First-principles data

ordered In0.25Ga0.75As0.75Sb0.25 (space group Pm), As-site C (next to 3 Ga and 1 In), substituted fraction x = 1/12 | PBEsol | theoretical energy of the lowest unoccupied state relative to the highest occupied state: 0.000 eV